Calculated properties

crystal & symmetry & system & functional & remark & result \\
\hline
α-cristobalite SiO$_2$(101) surface with 4.9 single silanol groups/nm² & - & reaction O-AlMe(OiPr)* + NH2 → O-Al(OiPr)(CH2)* + NH3 (hydrogen abstraction by a radical; following O-H* + AlMe2(OiPr) → O-AlMe(OiPr)* + CH4; the grafted Al is bonded to one O and one OH of the surface), computational cell spanning 1.63 nm^2 & rev-vdW-DF2//r²SCAN+rVV10 & not checked against measurements; no other adsorption site was searched & adsorption energy E$_{ads}$ of the reactant (negative = exothermic) -0.08 eV \\
nickel disilicide & No. 225 & freestanding [110]-oriented nanowire, 1.02 nm in diameter,, 24 atoms/cell, cell formula Ni$_8$Si$_{16}$, 300 K, I ∥ wire axis & r2SCAN meta-GGA & not checked against measurements & ballistic conductance G$_b$ 5.83 G₀; conductance per unit cross-section in the ballistic limit 0.551 ×10¹⁵ S/m²; ballistic conductance per area normalized to the bulk value 0.999; conductivity ratio σ/σ$_{bulk}$ assuming equal, constant relaxation times 1.00 \\
cleavage of the Ge–H bond in the germanium cluster model Ge(GeH$_3$)(OH)$_2$–H by HF in aqueous solution & - & explicit solvation by 3 further H2O, 1 mol dm⁻³ etchant, by an associative mechanism & ωB97M-V/SMD//B3LYP-D4 & this method missed its lab check; in ωB97M-V/SMD it lies below a neighboring minimum, so is no barrier from that side & free energy of TS1 with respect to the isolated reactants at 25 °C (Ge–F formation with 2 H transfers) 55.4 kJ mol⁻¹ \\
electron-induced heterolytic cleavage CoBr$_3$ → CoBr$_2$⁺ + Br⁻ in the gas phase & - & - & B2GP-PLYP-D3(BJ)//ωB97X-D3(BJ) & not checked against measurements; a ground state's spin is unsure & E$_{th}$ (thermochemical, 0 K) 8.11 eV \\
a 4-atom W cluster on bare GaN(10-10) & - & unreacted with the surface & DFT (PBEsol) & the same calculation in r2SCAN+rVV10 missed its lab check; rests on an intact structure that is metastable against reacting with the surface; the flat form isn't level & energy of the heaped or upright form less the flat-lying form 0.53 eV \\
gas-phase reaction SiMe3(NMe2) + H2O → SiMe3(OH) + HNMe2 & - & - & CCSD(T)//PBE0-D3(BJ) & not checked against measurements; the barrier from the reactants' complex may be much higher & ΔH‡ (298 K), one step, relative to separated reactants 82.7 kJ mol⁻¹ \\
reaction AlHI$_2$(g) + e⁻ → AlI$_2$(g) + H⁻(g) & - & - & r²SCAN-D4//ωB97X-D3(BJ) & not checked against measurements & E$_{th}$ (thermochemical, 0 K) 2.53 eV \\
amorphous In-Ga-Zn-O (In:Ga:Zn = 5:1:6) & - & In atom (bonded to 5 O at 2.08 to 2.31 Å), quenched structure 4, no defects & LAK on r²SCAN geometries & such values missed their lab check, which had only other elements; a learned potential made the glass; the sign means little, as η is near 1 & C_Q(¹¹⁵In) -250 MHz \\
InGaZnO$_4$ (amorphous, quench rate = 270 K/ps) & - & Zn atom (bonded to 4 O at 1.95 to 2.08 Å), quenched structure 2, no defects & r²SCAN with semicore states & such values missed their lab check; a learned potential made the glass & ⁶⁷Zn quadrupolar coupling constant C_Q 25.3 MHz \\
YAl3N4 & Cm & P on Y's site, an ordered alloy, with the pure elements as reservoirs & rev-vdW-DF2 with HSE06 band edges & not checked against measurements & defect formation energy at mid-gap 0.27 eV; favored charge state for the Fermi level at the gap center 2 e \\
Si$_2$H$_6$(ads) → SiH$_3$SiH$_2$(ads) + H(ads) on Mo(110) at a Cl precoverage of 8.9 nm⁻² & - & periodic surface cell of 1.12 square nanometres & r²SCAN+rVV10//rev-vdW-DF2 & the same calculation in rev-vdW-DF2 missed its lab check on clean surfaces' barriers; the layer rearranges into a higher form than its reference, and a lower one may exist; the barrier may be far too high, as the top wasn't joined to the reactant; getting through the layer probably has a higher barrier; no saddle, as the path falls straight to the products & barrier along the proposed path, relative to the gas-phase reactant 0.13 eV \\
bare TiN(100) & - & reaction [CH3O]* + HfCl4 → Cl* + [CH3O]HfCl3 at a full inhibitor layer of trimethoxy(propyl)silane (bound by Si(nPr)(OMe)3 → SiC5H13O2* + CH3O*; 1.7 per nm²), 1.78 nm² cell, gas at 10 Pa & transition-state theory on r²SCAN+rVV10 & not checked against measurements; from a constrained structure, not a true saddle; in the adsorbed product the ligand only bridges to the surface; its electronic state is in doubt; the top may be a constrained point on the way into the layer; with estimated vibrations & log10 of the site-normalised net rate (s⁻¹) at 150 °C, parallel reactions not considered 3.3; log10 of the site-normalised net rate (s⁻¹) at 250 °C, parallel reactions not considered 2.5; log10 of the site-normalised net rate (s⁻¹) at 350 °C, parallel reactions not considered 2.0 \\